Computed values

We ran harmonic transition-state theory on optB88-vdW//rev-vdW-DF2 on NH2(a) → NH(a) + H(a) on the Ru(10-15) facet (remark: the same calculation in rev-vdW-DF2 missed its lab check on barriers) and found that its log10 k_fwd (s⁻¹) at 200 °C is 2.1, its log10 k_fwd (s⁻¹) at 300 °C is 4.0, its log10 k_fwd (s⁻¹) at 400 °C is 5.4 and its log10 of the reverse rate constant in s⁻¹ at 300 °C, per site at unit coverages is 3.2.
When the reaction IrH(PF3)4* → Ir(PF3)4* + H* on Ir(111) is calculated with RPBE//rev-vdW-DF2 (remark: this method puts whole depositions too far uphill), the reaction energy relative to isolated adsorbed species, without coadsorbate interactions is 0.64 eV.
We ran B3LYP-D4/C-PCM on the H3PO4-induced splitting of the Si–N bond in a water-solvated silicon nitride cluster (Si(NH2)F2-NH2) (3 additional explicit H₂O, etchant at 1 mol L⁻¹, associative reaction path) (remark: this method missed its lab check; ωB97M-V's Si-N barriers are far below those from measured etch rates) and found that its ΔG(lower → upper point) at T = 25 °C using the barrier-determining pair from ωB97M-V is 54.1 kJ/mol.
We ran r²SCAN on an O atom (bonded to 1 In and 2 Ga; 1.32 Å from the defect) at interstitial H (charge -1; as a hydroxyl; nearest metals Ga at 2.5 Å, Ga at 2.5 Å, In at 2.5 Å, In at 2.6 Å and In at 2.7 Å) in a-InGaO (In:Ga = 3:1) (remark: such values missed their lab check; a learned potential made the glass; metals trap two of the electrons, and in HSE06 such forms are almost never as stable as charge +1) and found that its C_Q (e²qQ/h) of ¹⁷O is -3.38 MHz and its asymmetry η_Q of the quadrupole coupling tensor is 0.23.
When an O atom (bonded to 1 In, 1 Ga and 2 Zn at 1.89 to 2.25 Å) in reduced-density amorphous InGaZnO4 (ρ = 4.75 g cm⁻³) (quenched sample no. 8, free of defects) is calculated with LAK on r2SCAN geometries (remark: such values missed their lab check; a learned potential made the glass), the C_Q (e²qQ/h) of ¹⁷O is 3.06 MHz.
We ran ωB97M-V/C-PCM//B3LYP-D4 on the reaction in which HF cleaves the Si–O bond of the borosilicate glass model fragment Si(OH)3-OB(OH)2 in an aqueous medium (3 additional explicit H₂O, etchant at 1 mol L⁻¹, associative reaction path) (remark: this method missed its lab check) and found that its maximum Gibbs energy rise from the reactants or any minimum to a later transition state at 25 °C is 66.5 kJ/mol and its log10 of the Eyring rate constant per bond (s⁻¹) at 25 °C and 1 M etchant is 1.1.
When a Mo atom (bonded to 6 C) of intact adsorbed Mo(CO)6 on fluorinated monoclinic HfO2(-111), with 18.3 F per nm² (coverage 0.76 per nm²) is calculated with HSE06 ΔSCF on r2SCAN+rVV10 geometries (remark: not checked against measurements; the surface is metastable, as it has a lower form; a bond of the surface opens; less sure for a transition metal in a compound), the core-level Mo 3d5/2 binding-energy shift (relative to Mo bonded to 6 C in gaseous hexacarbonylmolybdenum) is -0.08 eV.
We ran r2SCAN+rVV10//rev-vdW-DF2 on CH3CHCH2 adsorbed on Co(0001) (remark: the same calculation in rev-vdW-DF2 missed its lab check on binding energies) and found that its Gibbs adsorption energy within the harmonic approximation at 200 °C and 10 Pa is -0.07 eV, its Gibbs adsorption energy within the harmonic approximation at 300 °C and 10 Pa is 0.20 eV and its Gibbs adsorption energy within the harmonic approximation at 400 °C and 10 Pa is 0.47 eV.
We ran B2GP-PLYP-D3(BJ)//ωB97X-D3(BJ) on the gas-phase dissociative ionization e⁻ + LaEtCl2 → LaEtCl⁺ + Cl + 2 e⁻ (remark: not checked against measurements) and found that its thermodynamic threshold (T = 0 K) is 10.66 eV.
When interstitial Al in Re2Al (I4/mmm) (in an open site, not as a dumbbell, lowest such form found) is calculated with RPBE + dilute-defect thermodynamics with r2SCAN vibrations (remark: not checked against measurements), the log₁₀ of the thermal-equilibrium defect concentration per lattice site at 400 °C at exact stoichiometry is -49.8, the log10 of the equilibrium defect concentration per lattice site at 400 °C with 0.2 at.% excess Al is -45.2 and the log10 of the equilibrium defect concentration per lattice site at 400 °C with 0.2 at.% excess Re is -54.3.
When tetrakis(ethylmethylamido)hafnium adsorbed on a full inhibitor layer of bis(dimethylamino)dimethylsilane (bound by SiMe2(NMe2)2 → SiC4H12N* + C2H6N*; 1.3 per nm²) on clean (110) surface of tungsten (1.48 nm² of surface per supercell) is calculated with optB88-vdW//r2SCAN+rVV10 (remark: not checked against measurements), the E_ads of the molecule (negative = bound) is -1.07 eV.
When the exchange of a host Al atom with a neighboring Al vacancy in Al2 Lu1 (Fd-3m) (2.72 Å hop along (0.25, 0, 0.25) in fractional coordinates) is calculated with r²SCAN (remark: not checked against measurements), the energy barrier E_b is 0.84 eV.